Simulation summary

1. β′-ZnAg in Pm-3m, neutral B interstitial defect, 32-atom supercell, Ag-rich conditions: PET-OMAD-S (machine-learned potential) defect formation energy 2.53 eV